Calculated properties

ZnAs2 in I4122
functional: AFQMC on cohesion (with the RPA's size correction)
auxiliary-field QMC cohesive energy E_coh: 2.51 eV/atom
correlation share of E_coh: 69 %

NaCuF4 in C2/m
functional: AFQMC on cohesion (with the RPA's size correction)
auxiliary-field QMC cohesive energy E_coh: 3.27 eV/atom
correlation share of E_coh: 36 %

KH3F4 in R-3c
functional: AFQMC on cohesion (with the RPA's size correction)
auxiliary-field QMC cohesive energy E_coh: 3.51 eV/atom
correlation share of E_coh: 31 %

Li4SrAs2 in R-3m
functional: AFQMC on cohesion (with the RPA's size correction)
auxiliary-field QMC cohesive energy E_coh: 3.01 eV/atom
correlation share of E_coh: 39 %

KBeSb in P-6m2
functional: AFQMC on cohesion (with the RPA's size correction)
auxiliary-field QMC cohesive energy E_coh: 2.75 eV/atom
correlation share of E_coh: 41 %

NaZnN in Cmme
functional: AFQMC on cohesion (with the RPA's size correction)
auxiliary-field QMC cohesive energy E_coh: 2.50 eV/atom
correlation share of E_coh: 67 %

rocksalt AgBr in Fm-3m
functional: AFQMC on cohesion (with the RPA's size correction)
auxiliary-field QMC cohesive energy E_coh: 2.64 eV/atom
correlation share of E_coh: 43 %
experiment: cohesive energy 2.5745 eV per atom (enthalpy of atomisation at 298 K)

CsRbO in P21/m
functional: AFQMC on cohesion (with the RPA's size correction)
auxiliary-field QMC cohesive energy E_coh: 2.51 eV/atom
correlation share of E_coh: 67 %

KCuH2 in C2/c
functional: AFQMC on cohesion (with the RPA's size correction)
auxiliary-field QMC cohesive energy E_coh: 2.46 eV/atom
correlation share of E_coh: 43 %

AlSbO4 in P2/c
functional: AFQMC on cohesion (with the RPA's size correction)
auxiliary-field QMC cohesive energy E_coh: 5.21 eV/atom
correlation share of E_coh: 42 %

NaSbBr6 in R-3
functional: AFQMC on cohesion (with the RPA's size correction)
auxiliary-field QMC cohesive energy E_coh: 2.31 eV/atom
correlation share of E_coh: 53 %

Sr4SeS3 in C2/m
functional: AFQMC on cohesion (with the RPA's size correction)
auxiliary-field QMC cohesive energy E_coh: 4.74 eV/atom
correlation share of E_coh: 27 %